| Crystal | Case | Method | Remark | Result |
|---|---|---|---|---|
| a free-standing (100) film of 6 cation layers cut from cubic (Fm-3m) HfO2 | bare, held to its symmetry | PBEsol on r2SCAN+rVV10 geometries | not checked against measurements; keeps its phase only while its symmetry is held | E$_{surf}$ (mean of both faces) 2.51 J m-2; excess energy over the monoclinic bulk crystal (space group P21/c) 866.8 meV per cation; absolute vacuum-level difference between the two surfaces 0.00 eV |
| freestanding (010)-oriented ZrO$_2$ thin film 8 cation layers thick, cut from the ferroelectric orthorhombic Pca2_1 phase | polar axis c, with 2 H2O taken up on each face per 27 Å² cell | r2SCAN on r2SCAN+rVV10 geometries | the same calculation in r2SCAN+rVV10 missed its lab check | E$_{surf}$ (mean of both faces, relative to the crystal and free H2O at 0 K) -0.16 J m-2; integral adsorption energy per H$_2$O, starting from the uncovered film (negative for exothermic uptake) -1.695 eV |
| freestanding (111)-oriented Hf$_{0.5}$Zr$_{0.5}$O$_2$ thin film 5 cation layers thick, cut from the ferroelectric orthorhombic Pca2_1 phase | polar axis c, Hf and Zr in alternate planes, at +1.5% biaxial strain, with 1 × (OH⁻ added on the positive face and H⁺ added on the negative face) per 47 Å² cell | r2SCAN+rVV10 | not checked against measurements | E$_{surf}$ (mean of both faces, relative to the equally strained crystal and free H2O at 0 K) 1.31 J m-2; energy relative to the bulk monoclinic (P21/c) phase without strain and free H2O at 0 K 437.5 meV per cation; ΔE$_{bulk}$ of the parent crystal at the same strain vs. the strain-free m-phase (P21/c) 55.6 meV per cation; formation energy per pair of surface charges from the clean film and H$_2$O (negative when energetically favoured) -2.195 eV |